DFT results

InGaZnO4 in a low-density amorphous state at 4.75 g/cm³, In atom (bonded to 5 O; 2.65 Å from the defect) at interstitial H (charge -1; as a hydroxyl; nearest metals Ga at 2.4 Å, Zn at 2.6 Å, In at 2.6 Å, Ga at 3.0 Å and Ga at 3.1 Å) by HSE06 on r2SCAN geometries (remark: such values missed their lab check, which had only other elements; a learned potential made the glass; metals trap two of the electrons, and in HSE06 such forms are almost never as stable as charge +1; includes a lasting rearrangement of the glass) → ¹¹⁵In NMR quadrupolar coupling parameter C_Q 231 MHz
free-standing monolayer WSi2N4 by HSE06 → calculated energy gap 2.64 eV
step in which adsorbed ScCl3 and adsorbed H react to give adsorbed ScCl2 and adsorbed HCl on Al/Sc-terminated Al3Sc(111) by harmonic transition-state theory on optB88-vdW//rev-vdW-DF2 (remark: the same calculation in rev-vdW-DF2 missed its lab check on barriers; no saddle, and the path may rise further) → log10 of the forward reaction rate per site in s⁻¹ at unit coverages and 200 °C -12.6, log10 of the forward reaction rate per site in s⁻¹ at unit coverages and 300 °C -7.8, log10 of the forward reaction rate per site in s⁻¹ at unit coverages and 400 °C -4.4, common logarithm of the rate constant of the back reaction in s⁻¹ per site, at 300 °C and unit coverages 12.8
cyclo[CH(SiI2)CHCHCHCH]* ⟶ (Cp)* + SiI2* on NbSi2(10-12) with Si termination by RPBE//rev-vdW-DF2 (remark: a bond is so stretched that an adsorbate may be little more than its pieces; further bonds break past the saddle) → transition-state energy relative to the adsorbed reactant 0.86 eV
SiH2I2* → SiH2I* + I* on Co/Si-terminated CoSi(100) by RPBE//rev-vdW-DF2 (remark: not checked against measurements; an adsorbate has partly split) → ΔE of reaction with adsorbates at infinite separation -0.49 eV
monoclinic ZrO2, substitutional Ca impurity at the Zr site, N↑ − N↓ equivalent to 0 μB at q = 0 and 1 μB at q = -1 by DD-r2SCAN (remark: one charge is never the lowest (negative U); such values missed their lab check) → E_em^vert (e⁻ capture, initial q = 0) 0.14 eV
aqueous conversion of [VO(C2H3O2)(OH)2(H2O)] (distorted octahedral, singlet, ligand bound by 2 carboxyl O) to [VO2(C2H3O2)(H2O)] (trigonal bipyramidal, singlet, ligand bound by 2 carboxyl O), balanced by liquid water; ligand, in any protonation state: acetate by PBE0-D3(BJ)/SMD//B3LYP-D4 with no outer waters (remark: not checked against measurements) → change in standard Gibbs free energy at 25 °C 1.2 kJ mol⁻¹
substitutional arsenic impurity on a host site 0.7 Å below the stepped (321) face of molybdenum by RPBE on rescaled rev-vdW-DF2 geometries (remark: the same calculation in rev-vdW-DF2 missed its lab check on pure metals) → substitution energy of As for Mo (As referenced to gas-phase AsH3 minus 3/2 H2, Mo to solid Mo) -1.83 eV, E_segr from a like site at 4.0 Å depth to this site (negative if exothermic) -2.02 eV
HfO2 (amorphous), reaction Hf-O + H2O → Hf-OH + H-O of one molecule with one Hf-O bond, attack on the Hf of an HfO6 unit at one 2.08 Å bond chosen for a low saddle point, leaving O shared by 3 Hf at 106° and 147° to that bond by rev-vdW-DF2 on r2SCAN+rVV10 geometries (remark: the same calculation in r2SCAN+rVV10 missed its lab check on reaction energies; a learned potential made the glass; other bonds change too; the search is unsure in glasses with a metal; the attacked bond doesn't fully break) → ΔE_rxn (vs. free molecule + empty glass, negative = favourable) -0.56 eV
AlOs (Pm-3m), anti-site disordering, S_LRO = 0.75, versus 1 for the ordered crystal and 0 for random site occupancy, static ions, orientational average by r2SCAN + Kubo-Greenwood on PBEsol geometries (remark: not checked against measurements; run without spin, though such a defect may be magnetic; spin-orbit coupling, which is left out, would probably raise it) → ρ_res 154 μΩ·cm
gaseous Ta(NtBu)(NH2)3, name: triamido(tert-butylimido)tantalum by B2GP-PLYP-D3(BJ)//ωB97X-D3(BJ) (remark: not checked against measurements) → VIE 8.62 eV, IE_ad 7.83 eV
Ce-substituted Pca2₁ ZrO2, 6.25% of cation sites, (001)-oriented film at 0% biaxial strain, single Zr30Ce2O64 special quasirandom structure by HSE06 on r2SCAN+rVV10 geometries (remark: not checked against measurements) → calculated energy gap (counting any defect levels) 3.98 eV
wurtzite-type Al0.67Sc0.33N with boron substituted on 8.33% of the cation sites, zero stress, one Al28Sc16B4N48 special quasirandom structure (SQS) by r2SCAN (remark: the same calculation in r2SCAN+rVV10 missed its lab check) → ε_∞ perpendicular to c 5.09, electronic contribution-only relative permittivity ε_∞,33, 3 ∥ c 5.32
gas-phase reaction Al(CH3CH(CH3)O)Cl2 → AlHCl2 + CH3C(CH3)O by ωB97M-V//PBE0-D3(BJ) (remark: not checked against measurements) → ΔH_298K of reaction 175.7 kJ mol⁻¹
Ti2N (P42/mnm), H trapped at a vacancy of Ti by r2SCAN+rVV10 on rescaled r2SCAN geometries (remark: not checked against measurements) → log10 of the vacancy concentration per host atom required to trap 50% of the H at 100 °C -5.9, log10 of the vacancy concentration per host atom required to trap 50% of the H at 400 °C -3.6, log10 of the vacancy concentration per host atom required to trap 50% of the H at 800 °C -2.5
gaseous GeClI, name: chloroiodogermylene by binary-encounter-Bethe (BEB) theory on Hartree-Fock orbitals with an ωB97M-V threshold (remark: not checked against measurements) → k_iz (Maxwellian, T_e = 2 eV) 5.4e-16 m³/s, k_iz (Maxwellian, T_e = 3 eV) 4e-15 m³/s, k_iz (Maxwellian, T_e = 5 eV) 2.3e-14 m³/s, k_iz (Maxwellian, T_e = 10 eV) 1e-13 m³/s
an isolated pair of neutral La and Au atoms, lowest electronic state found, classical scattering by the repulsive part of the potential, by centre-of-mass energy by scalar-relativistic ωB97M-V (remark: not checked against measurements) → momentum transfer cross-section σ_mt at a collision energy of 100 eV 5.68 Å², momentum transfer cross-section σ_mt at a collision energy of 300 eV 3.83 Å², momentum transfer cross-section σ_mt at a collision energy of 1000 eV 2.29 Å², momentum transfer cross-section σ_mt at a collision energy of 3000 eV 1.29 Å²
Si-Si scission by HF(aq) (Si model cluster: SiH2(SiH3)-SiH3), 3 extra explicit H2O, [etchant] = 1 M, associative alternative to the lowest pathway found by PBE0-D3(BJ)/SMD//B3LYP-D4 (remark: this method missed its lab check) → Gibbs free energy of activation ΔG‡ at 25 °C for the greatest climb from the reactants or any previously reached minimum 109.6 kJ mol⁻¹
clean Si(100)-p(2×2) surface with asymmetric dimers, C atom (bonded to 3 C) of intact adsorbed Pt(MeCp)Me3, coverage 0.85 × 10¹⁴ cm⁻² by r2SCAN on r2SCAN+rVV10 geometries (remark: partly dissociated, with a bond stretched by over 18%; at best metastable, as a reacted form is lower; less sure, as electrons probably drifted into a level that the hole pulls down) → q_Bader(C) with the core hole (hole charge included) -1.22 e, Bader electrons gained by the adsorbate upon core-hole creation (overestimates the charge transfer) 0.24
elementary step BHN(C(CH3)(NCH3))(CH3)* → BN(C(CH3)(NCH3))(CH3)* + H* on the (111) surface of rhodium by optB88-vdW//rev-vdW-DF2 (remark: not checked against measurements) → ΔE of reaction with adsorbates at infinite separation -0.49 eV
a-In–Ga–Zn–O with cation ratio In:Ga:Zn = 2:1:1, O atom (neighbours Ga at 1.92 Å (which has 4 O), In at 2.11 Å (5 O), In at 2.25 Å (6 O), In at 2.45 Å (5 O)), melt-quench model no. 3, without defects, 1 eV smearing, energy calibration from the experimental ZnO peak position by r2SCAN with a full core hole (remark: not checked against measurements; a learned potential made the glass) → O K-edge absorption cross section at the 1st of 4 peaks 1.23 Mb, peak absorption cross section at the oxygen K edge (2nd peak out of 4) 0.80 Mb, peak absorption cross section σ_peak at the oxygen K edge (3rd peak out of 4) 0.64 Mb, oxygen K-edge X-ray absorption cross section at peak 4 of 4 0.48 Mb
gaseous TiH(NHMe)3⁻, doublet, anion of: hydridotris(methylamido)titanium by ωB97X-D3(BJ) → zero point energy (ZPE) 4.437 eV
TiSi2 (Fddd), substitutional Sc on the Ti site at a stacking fault on the (001) plane, displacement vector 1/4[110], lattice parameters b < a < c by PBEsol on r2SCAN geometries (remark: not checked against measurements) → segregation energy at the site closest to the fault plane (negative = bound) -0.025 eV, segregation energy at the lowest-energy site near the fault (negative = bound) -0.048 eV
H at an O vacancy site in amorphous In Zn oxide with In and Zn in the atomic ratio 1:2, site mean, E_F set to the CBM, μ values = ½E(O2) and ½E(H2) by HSE06 (remark: a learned potential made the glass; not checked against measurements) → defect formation energy E^f[X^q] for q = +1 2.56 eV